{"compound": "the Ir adatom on fcc Ir(311)", "system": "ideal cut", "method": "DFT-r2SCAN", "remark": "not checked against measurements; uses lower magnetic states in which it wasn't relaxed", "attempt frequency ν_0 (Vineyard) along [0-11] [THz]": 6.9, "unstable-mode frequency at the saddle point, [0-11] hop (magnitude) [THz]": 1.8}
{"compound": "amorphous SiO2 with 4.1 OH per nm²", "system": "trichloro(cyclopentadienyl)hafnium adsorbed on a full inhibitor layer of acetic acid (bound by AcOH + OH* → C2H3O2* + H2O; 3.4 per nm²), less one molecule per cell,, 1.45 nm² cell", "method": "transition-state theory on ωB97M-V//r²SCAN+rVV10", "remark": "not checked against measurements; one patch of a glass that a learned potential made; the slab has a lower form; with estimated vibrations", "k_B T² d ln k_des/dT for molecular desorption at 250 °C [eV]": 0.98, "log10 of the first-order rate constant for molecular desorption in s⁻¹ at 150 °C": 6.1, "log10 of the first-order rate constant for molecular desorption in s⁻¹ at 250 °C": 8.3, "log10 of the first-order rate constant for molecular desorption in s⁻¹ at 350 °C": 9.8}
{"compound": "monoclinic ZrO2", "space_group": "#14", "system": "F_O-C_O associate, ground-state configuration in each charge state", "method": "DFT-HSE06", "remark": "not checked against measurements", "lowest principal value of the elastic dipole tensor for q = -1, E_F = E_VBM (positive = expansive) [eV]": 4.8, "intermediate principal value of the force dipole tensor (elastic dipole, positive for dilation of the crystal) in the -1 charge state, E_F at the valence band top [eV]": 6.0, "largest principal value of the elastic dipole tensor in charge state -1 with the Fermi level at the VBM (positive for lattice expansion) [eV]": 12.5}
{"compound": "isolated Co⁰–Os⁰ atom pair", "system": "lowest electronic state found, relative to the separated-atom limit", "method": "scalar-relativistic LDA", "remark": "not checked against measurements", "E_int at R = 0.8 Å [eV]": 396.2, "E_int at R = 0.9 Å [eV]": 226.8}